Relaxed structures from a DFT study of Mo substituting for Ni at the Σ9 (221)[1-10] symmetric tilt grain boundary in CsCl-type NiAl

They can include metastable forms and reference structures, such as a clean host or a free molecule. Learned potentials proposed many of the starting structures, and made any amorphous part.

A periodic cell (Al84MoNi83), relaxed in r2SCAN with the first 21 atoms held:
168
Lattice="6.075 6.075 0 -6.075 6.075 0 0 0 27.7289" pbc="T T T"
Al -4.05 4.291 0.31
Al 0 4.291 0.31
Al 4.05 4.291 0.31
Ni 0 2.107 1.282
Ni -4.05 6.519 1.345
Ni 0 6.519 1.345
Ni 4.05 6.519 1.345
Ni -2.025 8.182 1.282
Ni 2.025 8.182 1.282
Ni -2.025 4.365 26.165
Ni 2.025 4.366 26.165
Ni 0 10.44 26.165
Ni -4.05 5.968 26.339
Ni 0 5.968 26.339
Ni 4.05 5.968 26.339
Al -2.025 2.268 27.45
Al 2.025 2.268 27.45
Al 0 8.343 27.45
Al 0 0.327 27.491
Al -2.025 6.402 27.491
Al 2.025 6.402 27.491
Al -2.025 5.563 2.273
Al 2.025 5.563 2.273
Al -0.001 11.638 2.273
Al -2.026 2.722 2.744
Al 2.024 2.72 2.745
Ni -4.053 4.191 2.732
Ni -0.003 4.19 2.733
Ni 4.048 4.189 2.732
Al -0.001 8.796 2.744
Ni -0.002 1.561 3.649
Ni -2.025 7.635 3.649
Ni 2.024 7.636 3.647
Al -4.051 6.238 3.996
Al 0 6.236 3.998
Al 4.049 6.237 3.998
Ni -2.025 4.781 4.521
Ni 2.024 4.777 4.52
Ni -0.003 10.856 4.521
Al -0.001 3.489 5.026
Al -2.027 9.564 5.025
Al 2.024 9.566 5.022
Ni -2.027 2.135 5.428
Ni 2.023 2.131 5.433
Ni -0.001 8.209 5.428
Al -0.003 0.768 5.942
Al -2.025 6.844 5.942
Al 2.024 6.842 5.938
Ni -4.051 5.51 6.388
Ni 0 5.505 6.398
Ni 4.048 5.505 6.398
Al -2.027 4.15 6.895
Al 2.023 4.145 6.897
Al -0.002 10.225 6.895
Ni -0.003 2.791 7.383
Ni -2.027 8.867 7.383
Ni 2.022 8.867 7.373
Al -4.052 7.526 7.832
Al -0.002 7.529 7.825
Al 4.047 7.529 7.825
Ni -0.005 0.095 8.347
Ni -2.025 6.17 8.347
Ni 2.023 6.163 8.336
Al -4.053 4.824 8.756
Al -0.002 4.817 8.773
Al 4.046 4.817 8.773
Ni -2.028 3.505 9.275
Ni 2.023 3.496 9.283
Ni -0.002 9.579 9.275
Al 2.022 8.152 9.74
Al -0.003 2.078 9.757
Al -2.028 8.154 9.756
Ni 0.003 6.795 10.143
Ni 4.04 6.795 10.143
Ni -4.052 6.789 10.16
Al -2.028 5.537 10.877
Al 2.022 5.528 10.861
Al -0.003 11.613 10.877
Ni -4.052 4.072 11.038
Ni -0.002 4.064 11.072
Ni 4.048 4.064 11.073
Al -2.029 2.749 11.594
Al 2.022 2.752 11.629
Al -0.002 8.825 11.594
Ni -0.012 1.677 12.269
Ni 2.022 7.723 12.266
Ni -2.019 7.752 12.267
Ni -4.054 6.138 12.488
Ni -0.009 6.12 12.457
Ni 4.053 6.121 12.457
Al 2.021 9.809 13.445
Al 0.01 3.771 13.562
Al 2.022 5.713 13.611
Al -2.012 5.756 13.635
Al -2.042 9.846 13.562
Al -0.019 11.83 13.636
Al 0.002 7.81 14.131
Al 4.041 7.81 14.131
Al -4.053 7.817 14.188
Ni -2.009 3.905 15.12
Ni 2.022 3.953 15.138
Ni -0.024 9.979 15.12
Ni -0.008 5.596 15.218
Ni 4.051 5.596 15.218
Mo -4.053 5.413 15.379
Al -0.048 0.629 16.15
Al 2.022 6.553 16.136
Al -1.983 6.705 16.149
Ni 0.004 7.945 16.587
Ni 4.042 7.945 16.586
Ni -4.053 8.021 16.636
Al -0.025 3.386 16.662
Al -2.006 9.461 16.662
Al 2.023 9.293 16.809
Ni 2.023 4.506 17.513
Ni -2.086 4.597 17.478
Ni 0.057 10.671 17.477
Al -0.005 5.925 17.888
Al 4.048 5.925 17.888
Al -4.053 5.998 17.973
Ni -0.028 1.332 18.425
Ni 2.022 7.333 18.399
Ni -2.002 7.407 18.424
Al -2.052 2.612 18.886
Al 2.022 2.608 18.941
Al 0.021 8.686 18.887
Ni -0.044 3.951 19.282
Ni -1.985 10.025 19.281
Ni 2.023 10.043 19.357
Al -2.028 5.319 19.828
Al 2.022 5.282 19.827
Al -0.003 11.393 19.828
Ni 0.003 6.648 20.276
Ni 4.042 6.649 20.275
Ni -4.053 6.66 20.323
Al -0.011 1.935 20.793
Al -2.019 8.01 20.793
Al 2.022 7.991 20.778
Ni -2.035 3.276 21.261
Ni 2.022 3.265 21.302
Ni 0.004 9.35 21.262
Al -4.053 4.615 21.728
Al -0.006 4.609 21.702
Al 4.05 4.609 21.702
Ni -2.027 5.971 22.235
Ni 2.022 5.954 22.228
Ni -0.005 12.046 22.236
Al -4.052 7.317 22.679
Al 0 7.316 22.655
Al 4.045 7.316 22.654
Ni -0.007 2.556 23.182
Ni -2.023 8.631 23.183
Ni 2.022 8.629 23.166
Al -2.027 3.968 23.645
Al -0.001 10.044 23.645
Al 2.023 3.97 23.655
Ni -4.052 5.325 24.035
Ni -0.005 5.328 24.02
Ni 4.051 5.33 24.019
Al 2.023 6.582 24.748
Al -0.002 0.508 24.753
Al -2.025 6.582 24.752
Ni -4.052 8.05 24.973
Ni -0.003 8.047 24.961
Ni 4.047 8.047 24.96
Al -0.002 3.286 25.512
Al -2.024 9.362 25.512
Al 2.024 9.355 25.509

A periodic cell (Al84MoNi83), relaxed in r2SCAN with the first 21 atoms held:
168
Lattice="6.075 6.075 0 -6.075 6.075 0 0 0 27.7289" pbc="T T T"
Al -4.05 4.291 0.31
Al 0 4.291 0.31
Al 4.05 4.291 0.31
Ni 0 2.107 1.282
Ni -4.05 6.519 1.345
Ni 0 6.519 1.345
Ni 4.05 6.519 1.345
Ni -2.025 8.182 1.282
Ni 2.025 8.182 1.282
Ni -2.025 4.365 26.165
Ni 2.025 4.366 26.165
Ni 0 10.44 26.165
Ni -4.05 5.968 26.339
Ni 0 5.968 26.339
Ni 4.05 5.968 26.339
Al -2.025 2.268 27.45
Al 2.025 2.268 27.45
Al 0 8.343 27.45
Al 0 0.327 27.491
Al -2.025 6.402 27.491
Al 2.025 6.402 27.491
Al -2.024 5.592 2.28
Al 2.024 5.583 2.283
Al -0.002 11.667 2.28
Al -2.026 2.742 2.737
Al 2.024 2.738 2.745
Ni -4.052 4.211 2.725
Ni -0.002 4.206 2.738
Ni 4.046 4.206 2.739
Al -0.002 8.816 2.737
Ni 2.023 7.667 3.647
Ni -0.007 1.597 3.662
Ni -2.022 7.672 3.663
Al -4.051 6.267 3.998
Al 0 6.265 4.006
Al 4.048 6.266 4.006
Ni -2.021 4.819 4.521
Ni 2.022 4.817 4.538
Ni -0.008 10.893 4.521
Al 0.002 3.528 5.04
Al -2.03 9.603 5.04
Al 2.024 9.609 5.009
Ni -2.028 2.178 5.428
Ni 2.022 2.162 5.441
Ni -0.001 8.254 5.427
Al 2.023 6.888 5.932
Al -0.006 0.809 5.954
Al -2.023 6.884 5.955
Ni -4.052 5.543 6.384
Ni 0.008 5.55 6.416
Ni 4.04 5.55 6.416
Al -2.018 4.204 6.899
Al 2.023 4.185 6.918
Al -0.012 10.278 6.899
Ni 2.022 8.93 7.337
Ni 0.003 2.841 7.401
Ni -2.033 8.917 7.402
Al -4.052 7.557 7.835
Al -0.003 7.593 7.832
Al 4.048 7.593 7.831
Ni 2.023 6.243 8.312
Ni -0.041 0.148 8.376
Ni -1.987 6.223 8.376
Al -4.052 4.879 8.747
Al 0.019 4.882 8.801
Al 4.025 4.882 8.801
Ni 2.023 3.501 9.309
Ni -2.001 3.584 9.281
Ni -0.028 9.66 9.282
Al 2.022 8.284 9.672
Al -0.002 2.135 9.775
Al -2.027 8.209 9.774
Ni -4.054 6.817 10.156
Ni 0.034 6.919 10.19
Ni 4.011 6.921 10.189
Al 2.023 5.474 10.766
Al -1.996 5.62 10.869
Al -0.034 11.694 10.87
Ni 0.024 4.103 11.116
Ni 4.023 4.102 11.116
Ni -4.052 4.193 11.062
Al -1.978 2.944 11.648
Al -0.05 9.016 11.646
Al 2.023 2.74 11.659
Mo 2.025 7.644 12.177
Ni -0.043 1.691 12.31
Ni -1.986 7.765 12.311
Ni 0.003 6.137 12.498
Ni 4.044 6.136 12.497
Ni -4.052 6.203 12.483
Al -0.018 3.747 13.646
Al -2.011 9.822 13.645
Al 2.023 9.86 13.597
Al 2.023 5.59 13.678
Al -2.038 5.736 13.65
Al 0.008 11.812 13.651
Al -4.053 7.828 14.209
Al 0.035 7.864 14.191
Al 4.01 7.863 14.191
Ni 2.023 3.91 15.203
Ni -2.016 3.972 15.194
Ni -4.052 5.596 15.227
Ni -0.004 5.613 15.236
Ni 4.05 5.612 15.237
Ni -0.012 10.047 15.194
Al 2.023 6.569 16.149
Al -0.002 0.479 16.167
Al -2.027 6.553 16.167
Ni -4.05 7.918 16.63
Ni -0.002 7.934 16.62
Ni 4.051 7.933 16.62
Al 2.024 9.403 16.646
Al -0.001 3.322 16.66
Al -2.027 9.397 16.66
Ni -2.031 4.478 17.559
Ni 2.024 4.491 17.552
Ni 0.004 10.553 17.559
Al -4.052 5.877 17.898
Al -0.003 5.882 17.89
Al 4.049 5.882 17.89
Ni -0.001 1.259 18.416
Ni -2.027 7.335 18.415
Ni 2.023 7.328 18.413
Al -2.026 2.542 18.923
Al 2.023 2.551 18.921
Al -0.002 8.618 18.923
Ni -0.002 3.906 19.325
Ni -2.025 9.981 19.326
Ni 2.025 9.974 19.322
Al -2.028 5.268 19.842
Al 2.024 5.266 19.84
Al 0 11.342 19.842
Ni -4.052 6.607 20.294
Ni -0.001 6.601 20.293
Ni 4.049 6.6 20.293
Al -0.003 1.885 20.794
Al -2.026 7.96 20.794
Al 2.023 7.958 20.794
Ni -2.027 3.238 21.278
Ni 2.023 3.237 21.281
Ni -0.001 9.313 21.278
Al -4.052 4.576 21.72
Al -0.003 4.576 21.721
Al 4.049 4.575 21.721
Ni -2.028 5.935 22.244
Ni 2.022 5.933 22.239
Ni -0.003 12.01 22.244
Al -4.052 7.283 22.668
Al -0.001 7.284 22.668
Al 4.047 7.284 22.668
Ni -0.002 2.526 23.179
Ni -2.027 8.601 23.18
Ni 2.023 8.602 23.18
Al -2.027 3.943 23.652
Al 2.023 3.944 23.653
Al -0.001 10.018 23.652
Ni -4.052 5.297 24.035
Ni -0.001 5.295 24.035
Ni 4.047 5.295 24.035
Al 2.023 6.565 24.75
Al -0.002 0.489 24.751
Al -2.026 6.564 24.751
Ni -4.052 8.034 24.968
Ni -0.003 8.034 24.968
Ni 4.048 8.034 24.969
Al 0 3.263 25.52
Al -2.026 9.338 25.52
Al 2.024 9.338 25.52

A periodic cell (Al84MoNi83), relaxed in r2SCAN with the first 21 atoms held:
168
Lattice="6.075 6.075 0 -6.075 6.075 0 0 0 27.7289" pbc="T T T"
Al -4.05 4.291 0.31
Al 0 4.291 0.31
Al 4.05 4.291 0.31
Ni 0 2.107 1.282
Ni -4.05 6.519 1.345
Ni 0 6.519 1.345
Ni 4.05 6.519 1.345
Ni -2.025 8.182 1.282
Ni 2.025 8.182 1.282
Ni -2.025 4.365 26.165
Ni 2.025 4.366 26.165
Ni 0 10.44 26.165
Ni -4.05 5.968 26.339
Ni 0 5.968 26.339
Ni 4.05 5.968 26.339
Al -2.025 2.268 27.45
Al 2.025 2.268 27.45
Al 0 8.343 27.45
Al 0 0.327 27.491
Al -2.025 6.402 27.491
Al 2.025 6.402 27.491
Al -2.024 5.591 2.282
Al 2.024 5.587 2.282
Al -0.002 11.666 2.281
Al -2.029 2.743 2.736
Al 2.024 2.742 2.741
Ni -4.052 4.212 2.728
Ni -0.004 4.207 2.738
Ni 4.05 4.207 2.738
Al 0.002 8.818 2.735
Ni -0.009 1.6 3.657
Ni -2.019 7.675 3.657
Ni 2.023 7.669 3.658
Al -4.051 6.273 3.996
Al 0 6.268 4.004
Al 4.047 6.267 4.004
Ni -2.025 4.824 4.53
Ni 2.023 4.817 4.532
Ni -0.004 10.9 4.53
Al -0.001 3.534 5.04
Al -2.027 9.61 5.04
Al 2.023 9.613 5.017
Ni -2.031 2.182 5.426
Ni 2.023 2.18 5.425
Ni 0.002 8.258 5.427
Al -0.006 0.821 5.944
Al -2.023 6.895 5.944
Al 2.023 6.886 5.948
Ni -4.052 5.557 6.392
Ni 0.004 5.558 6.414
Ni 4.043 5.559 6.415
Al -2.022 4.206 6.906
Al 2.023 4.197 6.917
Al -0.007 10.282 6.905
Ni -0.019 2.848 7.406
Ni -2.011 8.922 7.406
Ni 2.022 8.932 7.352
Al -4.052 7.592 7.808
Al 0.009 7.594 7.827
Al 4.036 7.594 7.827
Ni -0.018 0.167 8.343
Ni -2.012 6.241 8.343
Ni 2.022 6.232 8.368
Al -4.053 4.878 8.744
Al 0.015 4.878 8.794
Al 4.029 4.879 8.794
Ni 2.023 3.519 9.315
Ni -2.005 3.569 9.3
Ni -0.026 9.644 9.3
Al -0.014 2.156 9.778
Al -2.016 8.23 9.777
Al 2.022 8.258 9.761
Ni -4.053 6.894 10.101
Ni 0.038 6.891 10.141
Ni 4.006 6.892 10.141
Al -1.897 5.663 10.828
Al -0.133 11.738 10.827
Al 2.022 5.598 10.892
Ni 0.036 4.118 11.118
Ni 4.009 4.119 11.117
Mo -4.052 4.319 11.264
Al -1.997 2.807 11.68
Al 2.022 2.805 11.667
Al -0.034 8.88 11.679
Ni 2.023 7.761 12.275
Ni -0.009 1.723 12.372
Ni -2.022 7.798 12.371
Ni -0.005 6.194 12.484
Ni 4.05 6.193 12.484
Ni -4.052 6.375 12.45
Al 0.033 3.816 13.618
Al -2.079 5.629 13.558
Al 2.022 5.768 13.647
Al -2.064 9.892 13.618
Al 0.049 11.705 13.558
Al 2.023 9.698 13.793
Al -0.117 7.829 14.207
Al 4.16 7.829 14.207
Al -4.053 7.9 14.247
Ni -2.013 3.946 15.196
Ni 2.022 4.002 15.195
Ni -4.053 5.611 15.21
Ni -0.02 5.625 15.223
Ni 4.064 5.625 15.224
Ni -0.018 10.021 15.195
Al 0.01 0.467 16.134
Al -2.039 6.542 16.134
Al 2.023 6.533 16.171
Al 0.01 3.323 16.642
Ni -4.051 7.93 16.64
Ni -0.005 7.927 16.621
Ni 4.053 7.928 16.622
Al -2.039 9.398 16.642
Al 2.023 9.4 16.674
Ni -2.02 4.482 17.557
Ni 2.023 4.473 17.579
Ni -0.009 10.556 17.557
Al -4.053 5.875 17.89
Al -0.006 5.874 17.885
Al 4.051 5.875 17.885
Ni 0.002 1.243 18.408
Ni -2.032 7.317 18.408
Ni 2.023 7.327 18.412
Al -2.023 2.542 18.918
Al 2.023 2.535 18.932
Al -0.006 8.617 18.918
Ni 0.001 3.9 19.33
Ni -2.029 9.974 19.33
Ni 2.023 9.972 19.32
Al -2.028 5.261 19.841
Al 2.023 5.267 19.848
Al -0.001 11.336 19.841
Ni -4.052 6.593 20.301
Ni -0.004 6.601 20.288
Ni 4.051 6.602 20.287
Al -0.001 1.879 20.792
Al -2.029 7.953 20.792
Al 2.023 7.956 20.792
Ni -2.023 3.234 21.276
Ni 2.023 3.236 21.28
Ni -0.006 9.309 21.275
Al -4.052 4.567 21.72
Al -0.002 4.574 21.722
Al 4.048 4.574 21.722
Ni -2.03 5.93 22.24
Ni 2.022 5.934 22.244
Ni -0.001 12.006 22.24
Al -4.052 7.28 22.672
Al -0.003 7.281 22.667
Al 4.049 7.281 22.667
Ni -0.001 2.524 23.179
Ni -2.028 8.599 23.179
Ni 2.022 8.596 23.18
Al -2.026 3.94 23.651
Al 2.023 3.942 23.653
Al -0.002 10.015 23.651
Ni -4.052 5.29 24.036
Ni -0.004 5.294 24.036
Ni 4.05 5.294 24.035
Al 0 0.487 24.75
Al -2.027 6.562 24.75
Al 2.024 6.563 24.75
Ni -4.053 8.033 24.97
Ni -0.003 8.032 24.968
Ni 4.048 8.033 24.968
Al -0.001 3.262 25.519
Al -2.026 9.337 25.519
Al 2.024 9.335 25.52

A periodic cell (Al84MoNi83), relaxed in r2SCAN with the first 21 atoms held:
168
Lattice="6.075 6.075 0 -6.075 6.075 0 0 0 27.7289" pbc="T T T"
Al -4.05 4.291 0.31
Al 0 4.291 0.31
Al 4.05 4.291 0.31
Ni 0 2.107 1.282
Ni -4.05 6.519 1.345
Ni 0 6.519 1.345
Ni 4.05 6.519 1.345
Ni -2.025 8.182 1.282
Ni 2.025 8.182 1.282
Ni -2.025 4.365 26.165
Ni 2.025 4.366 26.165
Ni 0 10.44 26.165
Ni -4.05 5.968 26.339
Ni 0 5.968 26.339
Ni 4.05 5.968 26.339
Al -2.025 2.268 27.45
Al 2.025 2.268 27.45
Al 0 8.343 27.45
Al 0 0.327 27.491
Al -2.025 6.402 27.491
Al 2.025 6.402 27.491
Al -2.025 5.586 2.275
Al 2.025 5.585 2.275
Al 0 11.66 2.274
Al -2.025 2.741 2.735
Al 2.024 2.741 2.735
Ni -4.052 4.208 2.729
Ni -0.002 4.208 2.73
Ni 4.048 4.207 2.729
Al -0.001 8.816 2.733
Ni -2.026 7.669 3.649
Ni 2.025 7.668 3.648
Ni -0.001 1.593 3.651
Al -4.05 6.267 3.991
Al 0 6.267 3.992
Al 4.049 6.267 3.991
Ni -2.025 4.817 4.519
Ni 2.023 4.818 4.52
Ni -0.001 10.892 4.519
Al -0.001 3.529 5.023
Al -2.027 9.604 5.021
Al 2.026 9.603 5.021
Ni -2.025 2.173 5.42
Ni 2.023 2.173 5.419
Ni -0.001 8.252 5.415
Al 0 0.81 5.939
Al -2.025 6.888 5.934
Al 2.025 6.888 5.934
Ni -4.047 5.551 6.386
Ni 0 5.553 6.393
Ni 4.047 5.552 6.387
Al -2.023 4.196 6.89
Al 2.022 4.197 6.891
Al -0.001 10.274 6.889
Ni -0.001 2.84 7.375
Ni -2.031 8.92 7.373
Ni 2.029 8.921 7.372
Al -4.051 7.581 7.816
Al -0.001 7.592 7.807
Al 4.05 7.582 7.817
Ni -0.001 0.149 8.342
Ni -2.021 6.229 8.331
Ni 2.02 6.229 8.331
Al -4.046 4.879 8.759
Al -0.001 4.875 8.762
Al 4.045 4.88 8.76
Ni -2.025 3.561 9.27
Ni 2.025 3.561 9.271
Ni 0 9.653 9.268
Al -0.001 2.138 9.749
Al -2.026 8.227 9.743
Al 2.024 8.227 9.742
Ni -4.041 6.861 10.13
Ni -0.001 6.874 10.106
Ni 4.039 6.862 10.131
Al -2.018 5.606 10.849
Al 2.017 5.606 10.85
Al -0.001 11.694 10.856
Ni 0 4.122 11.053
Ni -4.047 4.151 11.065
Ni 4.046 4.151 11.065
Al -2.025 2.825 11.601
Al 2.022 2.824 11.601
Al -0.001 8.915 11.567
Ni -0.001 1.76 12.292
Ni -2.017 7.832 12.262
Ni 2.016 7.831 12.261
Ni -4.042 6.228 12.446
Ni -0.001 6.192 12.404
Ni 4.042 6.227 12.446
Al 0 3.862 13.54
Al -2.05 9.924 13.547
Al 2.048 9.924 13.547
Al -2.02 5.812 13.601
Al 2.019 5.812 13.601
Al 0 11.881 13.591
Al -0.001 7.891 14.028
Al -4.073 7.921 14.146
Al 4.071 7.921 14.146
Ni -1.991 4.032 15.129
Ni 1.99 4.031 15.129
Ni -4.062 5.686 15.141
Ni 4.061 5.686 15.139
Ni -0.002 10.097 15.149
Ni -0.001 5.696 15.164
Al -0.001 0.494 16.138
Al -2.06 6.545 16.155
Al 2.06 6.543 16.156
Al 2.147 9.524 16.55
Al -0.001 3.362 16.588
Ni -4.076 7.965 16.589
Ni 4.076 7.964 16.589
Mo 0.001 8.082 16.585
Al -2.147 9.524 16.551
Ni -2.002 4.476 17.567
Ni 2.002 4.475 17.568
Ni 0 10.602 17.573
Al -4.043 5.91 17.89
Al -0.001 5.864 17.916
Al 4.042 5.91 17.891
Ni -0.001 1.215 18.404
Ni -2.034 7.318 18.445
Ni 2.033 7.316 18.446
Al -2.021 2.533 18.918
Al 2.019 2.533 18.918
Al 0 8.632 19.047
Ni -0.001 3.875 19.313
Ni -2.031 9.977 19.294
Ni 2.031 9.977 19.293
Al -2.02 5.253 19.849
Al 2.017 5.253 19.849
Al -0.001 11.341 19.861
Ni -4.03 6.594 20.288
Ni 4.028 6.594 20.29
Ni -0.002 6.591 20.35
Al -0.002 1.87 20.791
Al -2.032 7.963 20.812
Al 2.029 7.963 20.812
Ni -2.018 3.23 21.279
Ni 2.014 3.231 21.28
Ni -0.002 9.322 21.336
Al -4.045 4.569 21.72
Al -0.002 4.555 21.727
Al 4.04 4.569 21.721
Ni -2.021 5.928 22.245
Ni 2.015 5.928 22.246
Ni -0.003 12.005 22.244
Al -4.05 7.277 22.67
Al -0.002 7.281 22.695
Al 4.046 7.277 22.67
Ni -0.002 2.509 23.186
Ni -2.028 8.601 23.189
Ni 2.024 8.601 23.189
Al -2.025 3.935 23.653
Al 2.021 3.935 23.654
Al -0.002 10.024 23.673
Ni -4.042 5.291 24.039
Ni -0.002 5.283 24.039
Ni 4.038 5.29 24.039
Al -0.002 0.485 24.752
Al -2.023 6.562 24.753
Al 2.02 6.562 24.753
Ni -4.049 8.029 24.97
Ni -0.002 8.037 24.984
Ni 4.045 8.029 24.97
Al 0 3.255 25.524
Al -2.027 9.336 25.526
Al 2.026 9.336 25.525

A periodic cell (Al84MoNi83), relaxed in r2SCAN with the first 21 atoms held:
168
Lattice="6.075 6.075 0 -6.075 6.075 0 0 0 27.7289" pbc="T T T"
Al -4.05 4.291 0.31
Al 0 4.291 0.31
Al 4.05 4.291 0.31
Ni 0 2.107 1.282
Ni -4.05 6.519 1.345
Ni 0 6.519 1.345
Ni 4.05 6.519 1.345
Ni -2.025 8.182 1.282
Ni 2.025 8.182 1.282
Ni -2.025 4.365 26.165
Ni 2.025 4.366 26.165
Ni 0 10.44 26.165
Ni -4.05 5.968 26.339
Ni 0 5.968 26.339
Ni 4.05 5.968 26.339
Al -2.025 2.268 27.45
Al 2.025 2.268 27.45
Al 0 8.343 27.45
Al 0 0.327 27.491
Al -2.025 6.402 27.491
Al 2.025 6.402 27.491
Al -2.025 5.571 2.272
Al 2.025 5.572 2.272
Al 0 11.642 2.272
Al -2.026 2.728 2.736
Al 2.024 2.728 2.736
Ni -4.052 4.194 2.73
Ni -0.002 4.197 2.728
Ni 4.048 4.194 2.73
Al -0.001 8.802 2.738
Ni -0.001 1.569 3.641
Ni -2.026 7.65 3.647
Ni 2.025 7.649 3.648
Al -4.049 6.245 3.992
Al -0.001 6.248 3.991
Al 4.048 6.246 3.992
Ni -2.026 4.791 4.517
Ni 2.023 4.792 4.517
Ni -0.001 10.87 4.522
Al -0.001 3.503 5.015
Al -2.025 9.579 5.024
Al 2.023 9.579 5.024
Ni -2.026 2.151 5.41
Ni 2.023 2.151 5.409
Ni -0.001 8.227 5.416
Al -0.001 0.782 5.923
Al -2.027 6.859 5.929
Al 2.025 6.859 5.929
Ni -4.054 5.522 6.398
Ni -0.001 5.516 6.387
Ni 4.052 5.523 6.398
Al -2.033 4.159 6.89
Al 2.03 4.159 6.889
Al -0.002 10.242 6.896
Ni -0.002 2.795 7.357
Ni -2.016 8.882 7.381
Ni 2.012 8.883 7.382
Al -4.047 7.553 7.801
Al -0.002 7.554 7.796
Al 4.043 7.553 7.801
Ni -0.002 0.13 8.322
Ni -2.03 6.186 8.322
Ni 2.027 6.185 8.322
Al -0.002 4.797 8.736
Al -4.058 4.835 8.771
Al 4.054 4.834 8.771
Ni -2.04 3.508 9.277
Ni 2.037 3.507 9.276
Ni -0.001 9.604 9.281
Al -0.002 2.127 9.755
Al -2.013 8.17 9.773
Al 2.01 8.17 9.772
Ni -0.001 6.744 10.069
Ni -4.077 6.844 10.091
Ni 4.072 6.843 10.091
Al -2.121 5.556 10.825
Al 2.117 5.555 10.825
Al -0.002 11.657 10.86
Ni -4.077 4.096 11.09
Ni 4.074 4.096 11.089
Ni -0.001 4.169 11.102
Al -2.034 2.787 11.606
Al 2.03 2.786 11.606
Al -0.002 8.886 11.62
Ni -0.002 1.752 12.315
Ni -4.08 6.23 12.426
Ni 4.077 6.229 12.426
Ni -2.029 7.818 12.387
Ni 2.025 7.817 12.384
Mo -0.003 6.231 12.461
Al -0.003 3.769 13.648
Al -1.999 9.926 13.607
Al 1.993 9.926 13.607
Al -0.002 11.867 13.637
Al -2.159 5.752 13.685
Al 2.153 5.755 13.685
Al -4.076 7.898 14.176
Al 4.069 7.897 14.176
Al -0.001 8.006 14.284
Ni -2.036 3.992 15.193
Ni 2.03 3.993 15.193
Ni -4.049 5.681 15.239
Ni -0.003 5.677 15.176
Ni 4.044 5.681 15.238
Ni -0.002 10.136 15.209
Al -0.002 0.526 16.17
Al -2.019 6.591 16.187
Al 2.014 6.591 16.187
Ni -4.046 7.98 16.622
Ni 4.043 7.98 16.622
Al -2.015 9.452 16.642
Al 2.011 9.451 16.642
Al -0.002 3.37 16.656
Ni -0.002 7.978 16.665
Ni -2.03 4.515 17.561
Ni 2.027 4.515 17.561
Ni -0.002 10.614 17.578
Al -4.053 5.924 17.9
Al -0.003 5.912 17.907
Al 4.048 5.924 17.899
Ni -0.002 1.289 18.424
Ni -2.022 7.371 18.427
Ni 2.018 7.37 18.426
Al -2.029 2.575 18.925
Al 2.025 2.575 18.925
Al -0.002 8.668 18.946
Ni -0.002 3.924 19.324
Ni -2.034 10.014 19.331
Ni 2.03 10.014 19.331
Al -2.023 5.296 19.846
Al 2.019 5.296 19.846
Al -0.002 11.375 19.856
Ni -4.046 6.631 20.301
Ni -0.002 6.634 20.299
Ni 4.043 6.631 20.301
Al -0.002 1.907 20.799
Al -2.026 7.988 20.802
Al 2.021 7.988 20.801
Ni -2.027 3.261 21.281
Ni 2.022 3.262 21.281
Ni -0.002 9.342 21.297
Al -4.051 4.598 21.725
Al -0.003 4.598 21.722
Al 4.045 4.598 21.725
Ni -2.029 5.956 22.246
Ni 2.022 5.956 22.245
Ni -0.004 12.029 22.25
Al -4.052 7.304 22.672
Al -0.002 7.303 22.672
Al 4.047 7.304 22.672
Ni -0.002 2.543 23.181
Ni -2.027 8.619 23.185
Ni 2.023 8.619 23.185
Al -2.026 3.958 23.655
Al 2.022 3.958 23.655
Al -0.002 10.035 23.662
Ni -4.051 5.311 24.036
Ni -0.003 5.312 24.033
Ni 4.046 5.312 24.036
Al -0.001 0.501 24.755
Al -2.026 6.575 24.754
Al 2.022 6.575 24.754
Ni -4.052 8.043 24.971
Ni -0.003 8.042 24.972
Ni 4.047 8.042 24.971
Al -0.001 3.273 25.518
Al -2.026 9.348 25.52
Al 2.025 9.348 25.52
